Calculated properties

Task: estimate the r2SCAN molecular dynamics result for one impact of a neutral 25 eV Ar atom on α-cristobalite SiO₂(101), 4.9 ≡Si–OH per nm² (incident along the normal, aimed at a point 0.1 Å from the highest Si atom, on a line that passes 0.87 Å from O at the top and 1.68 Å from H 0.1 Å above the top, slab at 0 K, depths below the host's highest atom, negative above it) (remark: the total energy wasn't well conserved; one trajectory, not a mean).
Answer: projectile's kinetic energy 1.2 fs into the simulation 25.00 eV, projectile's kinetic energy 7.1 fs into the simulation 24.83 eV, projectile's kinetic energy 13 fs into the simulation 23.34 eV, projectile's kinetic energy 20.4 fs into the simulation 15.46 eV, projectile's kinetic energy 28.4 fs into the simulation 9.96 eV and projectile's kinetic energy 39.4 fs into the simulation 4.05 eV

Task: estimate the RPBE//rev-vdW-DF2 result for dissociation of adsorbed CoCl₂ into CoCl* and Cl* on the Co/Si-terminated (100) surface of CoSi at a Cl precoverage of 8.5 nm⁻² (1.17 nm² cell) (remark: the surface itself rearranges; the layer rearranges into a higher form than its reference, and a lower one may exist; an adsorbed state may be short-lived; the barrier may be too high, as the path starts above the reactants' lowest state; the products may have a lower form, or attract; only an estimate, as no saddle converged).
Answer: Ea of the reverse step, with the products adsorbed apart as the reference 0.73 eV

Q: What does ωB97M-V/SMD//B3LYP-D4 give for the cleavage of the Ge–O bond of GeH₃-OH by HF in the presence of H₃O⁺ in water (3 further explicit waters, etchant at 1 mol/L, its parts already together, associative path) (remark: this method missed its lab check)?
A: The in vacuo electronic energy contribution to the free energy of activation at 25 °C is -81.4 kJ/mol, the continuum solvation contribution to the Gibbs energy of activation at 25 °C is 43.6 kJ/mol, the ΔZPE‡ at 25 °C is 7.2 kJ/mol, the thermal correction to ΔH‡ at 25 °C (ZPE not included) is 4.3 kJ/mol and the activation entropy term −TΔS‡ at 25 °C is 37.4 kJ/mol.

Q: What does HSE06-D3(BJ)//r2SCAN+rVV10 give for the etch step *GaCl2 + *N + HF(g) + HF(g) → *GaCl2-F + *N-H + HF(g), where F is shared with Ga and Ga (HF splitting its H-F bond over GaCl2 and N, with a second HF as the proton's relay) on GaN(0001) with Cl:Ga(top) = 3:4 (1.05 nm² cell) (remark: not checked against measurements; a higher saddle may lie on the way; other bonds change too; the polar slab has an unscreened field; the saddle covers only a later part of the step)?
A: The activation energy Ea, referenced to the adsorbed state is 1.88 eV, the TS energy relative to separated reactants is 0.99 eV and the overall barrier height with desorption, max(Ej − Ei) for state j after state i is 1.88 eV.

Q: What does r²SCAN give for interstitial potassium diffusion in c-boron nitride (path: the lowest for long-range travel, charge +1) (remark: not checked against measurements)?
A: The Em is 1.47 eV.

Q: What does binary-encounter-Bethe (BEB) theory on G0W0 levels//ωB97X-D3(BJ) give for gaseous FeCpCl(CO) (name: carbonylchloro(cyclopentadienyl)iron) (remark: not checked against measurements; a ground state's spin is unsure)?
A: The maximum total electron ionization cross section σ_max is 21.4 Å² and the electron kinetic energy at the ionisation cross-section peak (E_peak) is 83 eV.

Task: estimate the harmonic transition-state theory on optB88-vdW//rev-vdW-DF2 result for CH₃CH₂I* → CH₂CH₂I* + H* on Mo(110) precovered with 5.3 Br/nm² (1.12 nm² cell) (remark: the same calculation in rev-vdW-DF2 missed its lab check on clean surfaces' barriers; the layer rearranges into a higher form than its reference, and a lower one may exist; the saddle is mainly another motion than the bond's breaking; further bonds break past the saddle).
Answer: log10 of the forward rate constant in s⁻¹ at 200 °C 11.0, log10 of the forward rate constant in s⁻¹ at 300 °C 11.4 and log10 of the forward rate constant in s⁻¹ at 400 °C 11.6

Task: estimate the B3LYP-D4/C-PCM result for the fourth transition state in the aqueous cleavage of the Si-O bond of SiF3-OSiH3 (a cluster model of SiO2) by H3PO4 (4 further explicit waters, etchant at 1 mol/L, associative path; at this point: H transfer).
Answer: length of the Si–O bond to the leaving group 1.910 Å and imaginary-mode frequency νi (magnitude) 509 cm^-1

Q: What does rev-vdW-DF2 give for an ordered monolayer of the carboxylic acid C12H25NO2 (R-COOH → RCOO* + H*, R = 11-aminoundecyl, H* on a surface anion) on bare wurtzite ZnO(101̄0) (4.47 molecules per nm², 3 per cell)?
A: The number of gauche torsions along the tails, Ng is 0 per cell, the average number of bonds to the surface is 1.33 per molecule and the mean molecule–substrate oxygen–zinc bond distance is 1.97 Å.

Q: What does PBEsol ΔSCF on r2SCAN+rVV10 geometries give for a C atom (bonded to 3 H and N; one of 8 alike) of intact adsorbed Hf(NMe2)4 on adsorbate-free hexagonal La₂O₃(0001) (coverage 0.83 per nm²) (remark: its lab check passed, but had no case like this; a little less sure, as it converged slowly)?
A: The binding energy Eb of the carbon 1s level with respect to the vacuum level of the surface without adsorbates (calibrated to one measured line) is 290.01 eV.

Task: estimate the DD-PBE0 on HSE06 geometries result for a defect pair of a magnesium-on-silicon substitution and a native carbon interstitial in 4H-silicon carbide [P6₃mc, No. 186] (4H polytype, charge -1, spin 1/2, on the quasi-cubic site of Si, about Cs symmetry, nucleus: Mg with 5 C at 2.05 to 2.22 Å, part of the defect, 2.22 Å from the atom with the most spin).
Answer: ²⁵Mg nuclear quadrupole coupling constant 16.8 MHz and integrated spin magnetization in the atom's Voronoi volume 0.001 electrons

Task: estimate the binary-encounter-Bethe (BEB) theory on Hartree-Fock orbitals with an ωB97M-V threshold result for gaseous LaH(NEtMe)2 (name: bis(ethylmethylamido)hydridolanthanum) (remark: not checked against measurements).
Answer: maximum total electron ionization cross section σ_max 27.0 Å² and electron kinetic energy at the ionisation cross-section peak (E_peak) 72 eV

Task: estimate the optB88-vdW on rev-vdW-DF2 geometries result for an ordered monolayer of the carboxylic acid C5H10O2 (R-COOH → RCOO* + H*, R = butyl, H* on a surface anion) on uncoated RuO₂(110) substrate (2.55 molecules per nm², 1 per cell) (remark: not checked against measurements; r2SCAN+rVV10's magnetism here may be an artefact; without spin, though the layer may be magnetic).
Answer: ΔE_rxn per molecule (vs uncoated surface + gas, negative if favourable) -3.31 eV

Task: estimate the r2SCAN+rVV10 result for anatase-structured TiO₂–ZrO₂ ordered as a (001) superlattice (5 and 1 cation planes in turn, stress-free, space group C2) (remark: not checked against measurements).
Answer: mean bond distance around Ti 1.952 Å, shortest Ti bond length 1.898 Å, Ti effective coordination number 6, greatest distance of any Ti atom from its ideal site 0.19 Å, mean bond distance around Zr 2.050 Å and shortest Zr bond length 2.009 Å

Q: What does RPBE//rev-vdW-DF2 give for the reaction Rh(acac)(cod)* → Rh(cyclo[CH2CH2CHCHCH2CHCHCH])(acac)* + H* on Rh(211) precovered with 5.6 CH3 per nm² (1.78 nm² cell, acac: acetylacetonate, cod: 1,5-cyclooctadiene)?
A: The ETS − E(gas-phase reactant) is 5.28 eV.

Q: What does LC-ωPBE-D3(BJ)/SMD//B3LYP-D4 with no outer waters and a literature proton hydration energy give for the deprotonation of [WOF(OH)₂(H₂O)₂] in water to give [WOF(OH)₃]⁻, H₂O and H⁺ (remark: the same calculation in ωB97M-V/SMD missed its lab check; the method's mean absolute error on like measurements is 4.1 log units)?
A: The acid ionization constant (pK_a) at 25 °C is 1.7.

Q: What does ωB97M-V//ωB97X-D3(BJ) give for the gas-phase abstraction Rh(MeCp)(chd) + CH3 → Rh(cyclo[CH2CHCHCHCHCH])(MeCp) + CH4 (chd: 1,3-cyclohexadiene) (remark: this method missed its lab check on transition metals' reaction enthalpies)?
A: The 298 K reaction enthalpy is -100.5 kJ/mol, the reaction Gibbs energy ΔrG at 100 °C and 1 bar is -102.4 kJ/mol, the reaction Gibbs energy ΔrG at 200 °C and 1 bar is -102.6 kJ/mol, the reaction Gibbs energy ΔrG at 300 °C and 1 bar is -102.7 kJ/mol and the reaction Gibbs energy ΔrG at 400 °C and 1 bar is -102.7 kJ/mol.

Q: What does r²SCAN give for migration of the Zn(N)–V(N) pair in TiTaN₂ [I4₁/amd, No. 141] (an ordered alloy) (remark: this method missed its lab check)?
A: The activation energy of diffusion at a fixed vacancy concentration is 2.34 eV.

Q: What does ωB97M-V/C-PCM//B3LYP-D4 give for the aqueous cleavage of the Ti-O bond of Ti(OH)F2-OTi(OH)3 (a cluster model of TiO2) by HF (3 further explicit waters, etchant at 1 mol/L, a path on which the metal first binds the new group) (remark: this method missed its lab check; rough, as its top isn't a saddle; the metal has fewer neighbors than in many solids, so may react far more easily than its film; the metal may hold too few waters; ωB97M-V's barriers on metals are below measured ones; forms with a further bridge, which can be much lower, were left out)?
A: The Gibbs free energy of activation ΔG‡ at 25 °C for the greatest climb from the reactants or any previously reached minimum is 82.0 kJ/mol and the log10 of the per-bond transition state theory rate in s⁻¹ at 25 °C in 1 M etchant is -1.6.

Q: What does r2SCAN+rVV10 give for a single H₂S molecule on suspended graphene with one H-terminated nanopore (ten atoms of two adjacent rings missing, one H on each of 8 rim atoms) (remark: r2SCAN+rVV10 missed its lab check on the few such cases measured)?
A: The physisorption energy (negative if bound) is -0.270 eV.

Task: estimate the rev-vdW-DF2 result for Al(N(CH₃)₂)2Cp(ads) on aluminum/ruthenium-terminated RuAl(110) (remark: this method missed its lab check; an adsorbate's ring lies on the surface, and has nearly left its metal).
Answer: formation energy E_f with respect to Al(N(CH₃)₂)2Cp(g) -4.14 eV and formation energy referenced to solid Al and gas-phase CH₄, NH₃ and H₂ 5.09 eV

Task: estimate the LDA on PBEsol geometries result for Ir₇₂Ta₁₈N₁₀ in amorphous form (melt-quenched) (remark: a learned potential made the glass).
Answer: g(EF) 0.78 states/(eV atom)

Q: What does rev-vdW-DF2//r2SCAN+rVV10 give for the etch reaction ScF3(s) + CH3COOH(g) → ScF2(CH3COO)(g) + HF(g) of ScF₃ bulk phase [Pm-3m] (remark: only r2SCAN+rVV10 has a lab check's verdict)?
A: The energy change of the overall reaction per etched atom is 2.86 eV.

Task: estimate the r2SCAN+rVV10 result for the band of the umbrella of CH3 bonded to Si (3 modes per cell) at the reacting site before the step O-SiMe3* + AlMe3 → O-AlMe2* + SiMe4 (earlier: SiMe3(NMe2) binds at O-H and loses NMe2 as HNMe2) on hydroxyl-covered (0001) face of alpha-Al₂O₃ with 15.3 bridged OH groups/nm² (1.4 nm² cell) (remark: such values missed their lab check in r2SCAN+rVV10).
Answer: harmonic vibrational frequency of the band's lowest mode 1237 cm^-1, max. harmonic freq. in the band 1257 cm^-1, harmonic vibrational wavenumber for light polarised along the surface normal 1255 cm^-1 and harmonic frequency ω as probed by a surface-parallel IR field 1242 cm^-1